At the r2SCAN level, orthorhombic InGaS<sub>2</sub> [Pmn2<sub>1</sub>] shows a magnetic moment per atom of 0.00 μ_B/atom.